Simulation summary

Within r2SCAN+rVV10, SrSnS3 (space group R-3) is found to have a shear modulus of 20.0 GPa, a Young's modulus (Y) of 53.9 GPa, a Poisson's coefficient ν of 0.35, a crystallographic density D_x of 3.92 g cm⁻³, a B of 57.6 GPa and an A_U of 1.1. Within r2SCAN, thorium boride (ThB6) (space group Pm-3m) is found to have a number of electrons in occupied 6d states per Th atom of 2.0, a Th 6d-band center vs. E_F (occupied states) of -5.18 eV, a number of electrons in occupied 5f states per Th atom of 0.8, a Th 5f-band center vs. E_F (occupied states) of -2.30 eV, a number of electrons in occupied 2p states per B atom of 2.4 and a B 2p-band center vs. E_F (occupied states) of -6.34 eV. Within r2SCAN, Ba2MnPt4Ga3 intermetallic (space group P-4m2) is found to have an average Bader volume of Ba of 24.0 Å³, an average Bader volume of Mn of 13.9 Å³, an average Bader volume of Pt of 25.9 Å³ and an average Bader volume of Ga of 15.2 Å³. Within r2SCAN, yttrium niobium boride (YNb2B6) (space group P6/mmm) is found to have a formation energy per atom of -0.7 eV per atom. Te2SeO7 (space group Pmn21) was studied in r2SCAN+rVV10, where its B/G equals 1.71, its compressional wave velocity equals 3.55 km s⁻¹, its transverse sound velocity equals 2.04 km s⁻¹, its Debye-averaged speed of sound equals 2.26 km s⁻¹, its θ_D equals 273 K and its minimum lattice thermal conductivity equals 0.70 W m⁻¹ K⁻¹. Within r2SCAN, Rb7N12Cl (space group R-3) is found to have a calculated energy gap for the semiconducting spin direction of 5.38 eV. chromium vanadium sulfide (Cr2VS4) (space group Pbam) was studied in r2SCAN, where its Cr 3d PDOS at E_F (states/eV/Cr atom) equals 0.32, its V 3d PDOS at E_F (states/eV/V atom) equals 1.40 and its S 3p PDOS at E_F (states/eV/S atom) equals 0.13. sodium protactinium tin selenide (Na2PaSnSe4) (space group P2/m) was studied in r2SCAN+rVV10, where its formation energy per atom equals -1.3 eV per atom. Within r2SCAN, La3Mg3PtAu2 (space group P-62m) is found to have a shear modulus of 19.8 GPa, a Young's modulus (Y) of 53.9 GPa, a Poisson's coefficient ν of 0.36, a crystallographic density D_x of 8.01 g cm⁻³, a B of 64.9 GPa and an A_U of 0.67. Within r2SCAN, barium silver osmium oxide (Ba2AgOsO6) (space group I4/m) is found to have a shortest Os–O bond length of 1.88 Å, a shortest Ag–O bond length of 2.34 Å and a shortest Ba–O bond length of 2.73 Å. Within r2SCAN+U shifted to the HSE06 gap, copper iron aluminum oxide (CuFeAlO4) (space group C2221) is found to have a refractive index n_a at 589 nm of 2.17, a refractive index n_b at 589 nm of 1.99 and a RI at 589 nm (along c) of 2.10. NiRh6Al5 intermetallic (space group Cmmm) was studied in r2SCAN, where its Ni 3d PDOS at E_F (states/eV/Ni atom) equals 0.72, its Rh 4d PDOS at E_F (states/eV/Rh atom) equals 0.27 and its Al 3p PDOS at E_F (states/eV/Al atom) equals 0.061. The 99Ru Mössbauer spectrum of V2Ru (space group Cmcm) was studied in r2SCAN, where its chemical isomer shift of Ru relative to ruthenium metal equals 0.15 mm/s, its ruthenium nuclear quadrupole coupling e²Qq equals 0.14 mm/s, its V_zz at the Ru nucleus equals 1.79 ×10²¹ V/m² and its EFG asymmetry parameter η at the Ru site equals 0.96. lanthanum gold arsenide (La3Au2As4) (space group C2/m) was studied in r2SCAN+rVV10, where its D(E_F) equals 0.30 per eV per atom. SrNiBi2 intermetallic (space group P4/nmm) was studied in r2SCAN+rVV10, where its atomic volume equals 27 Å3/atom. Within r2SCAN, Ca2LuSbO6 (space group R-3) is found to have a number of electrons in occupied 5p states per Sb atom of 1.1, an antimony 5p band centre (filled states only, valence band top at zero) of -4.25 eV, a number of electrons in occupied 2p states per O atom of 5.1 and an oxygen 2p band centre (filled states only, valence band top at zero) of -1.87 eV. Nb6OsPt intermetallic (space group Pm-3) was studied in r2SCAN, where its imaginary part of the dielectric constant due to interband transitions at 0.5 eV equals 98, its imaginary part of the dielectric constant due to interband transitions at 0.75 eV equals 75, its imaginary part of the dielectric constant due to interband transitions at 1 eV equals 64, its imaginary part of the dielectric constant due to interband transitions at 1.25 eV equals 52, its imaginary part of the dielectric constant due to interband transitions at 1.5 eV equals 49 and its imaginary part of the dielectric constant due to interband transitions at 2 eV equals 37. nickel copper germanide (NiCu5Ge2) (space group Pbam) was studied in r2SCAN, where its Ni 3d PDOS at E_F (states/eV/Ni atom) equals 0.62, its Cu 3d PDOS at E_F (states/eV/Cu atom) equals 0.13, its Ge 4s PDOS at E_F (states/eV/Ge atom) equals 0.091 and its Ge 4p PDOS at E_F (states/eV/Ge atom) equals 0.50. rubidium sodium mercury fluoride (Rb3Na2HgF9) (space group P-3m1) was studied in r2SCAN, where its magnetic moment at the Hg site equals 0.52 Bohr magnetons. Within r2SCAN, thallium chromium uranium sulfide (Tl2CrUS4) (space group P2/m) is found to have a magnetization of 0.36 T and a spin polarization at E_F of 99 %. Within r2SCAN, Sc3Rh2PtGa3 (space group P-62m) is found to have a number of electrons in occupied 3d states per Sc atom of 1.8, a Sc 3d-band center vs. E_F (occupied states) of -2.30 eV, a number of electrons in occupied 4d states per Rh atom of 8.4, a Rh 4d-band center vs. E_F (occupied states) of -2.66 eV, a number of electrons in occupied 5d states per Pt atom of 8.9 and a Pt 5d-band center vs. E_F (occupied states) of -3.98 eV. Y2ZnMnO6 (space group P21/c) was studied in r2SCAN+U, where its avg. spin mag. moment per Mn (own + induced) equals 3 Bohr magnetons. Within r2SCAN, Y4Rh2Pd intermetallic (space group R-3m) is found to have a bare intraband plasma frequency ħω_p of 4.07 eV, a lowest of the three principal unscreened plasma energies of 3.95 eV, a lowest plasmon frequency of 11.32 eV, a Q_LSP (−ε′/ε″) at 633 nm of 0.26, an α_s (opaque sample) of 45 % and a luminous transmittance T_lum for a 10 nm thin film of 34 %. Within r2SCAN, Ba7Ca (space group Fm-3m) is found to have a calculated E_g of 0.0 eV. bismuth selenide (BiSe2) (space group P1) was studied in r2SCAN shifted to the HSE06 gap+SOC, where its calculated absorption threshold measured from the band-gap energy equals 0.34 eV, its photon energy at which the direct absorption coefficient reaches 10 μm⁻¹ equals 1.36 eV, its absorption coefficient at 589 nm from direct transitions equals 42 per μm and its photovoltaic efficiency limit of a 0.5 μm film from direct optical transitions equals 18.6 %. Ba3Au4Ge2 (space group C2/m) was studied in r2SCAN, where its number of electrons in occupied 5p states per Ba atom equals 6.0, its Ba 5p-band center vs. E_F (occupied states) equals -13.63 eV, its number of electrons in occupied 5d states per Au atom equals 9.7, its Au 5d-band center vs. E_F (occupied states) equals -4.47 eV, its number of electrons in occupied 4s states per Ge atom equals 1.7 and its Ge 4s-band center vs. E_F (occupied states) equals -8.07 eV. Y2NiZn3 intermetallic (space group Pmm2) was studied in r2SCAN, where its width of the energy range where the principal components of Re ε differ in sign equals 0.00 eV and its average interband contribution to Im(ε) in the 800–2500 nm range equals 43. Within r2SCAN, Ti3Zn2N (space group P4132) is found to have a stiffness matrix element C11 of 282 GPa, a stiffness matrix element C12 of 92.3 GPa and a stiffness matrix element C44 of 115 GPa. LiBa4Bi3O12 (space group Im-3m) was studied in r2SCAN, where its average Bader charge of Li equals 0.93 e, its average Bader charge of Ba equals 1.61 e, its average Bader charge of Bi equals 2.58 e and its average Bader charge of O equals -1.26 e. Cr2(PO4)(P2O7) (space group C2/c) was studied in r2SCAN+U, where its linear pressure coefficient of E_g equals -5.1 meV/GPa, its calculated band-gap deformation potential dE_g/d ln V equals 0.45 eV, its calculated rate of change of the minimum vertical gap with the natural logarithm of volume equals 1.25 eV, its log-log slope of magnetic moment versus volume equals 0.23 and its B equals 88.3 GPa. Within r2SCAN, barium magnesium cadmium fluoride (BaMgCdF6) (space group Imma) is found to have a r2SCAN band gap without spin-orbit coupling of 5.23 eV. Ti4AgIn intermetallic (space group Cmmm) was studied in r2SCAN, where its net magnetic moment μ equals 0.0 μB/atom.